Calculated properties

Calculations on the ligand transfer Cl* + CF3COOH → CF3COO* + HCl, which hands CF3COO to a top Hf atom (originally bonded to 4 O and 3 Cl) on Cl-terminated m-HfO2(-111) (9.2 Cl nm⁻²) (cell area 1.31 nm²) with r²SCAN+rVV10 (remark: includes the strain of a crowded layer) yield a Bader charge on the reacting Cl atom in the transition state of -0.58 e and a Bader charge on the reacting H atom in the transition state of 0.51 e.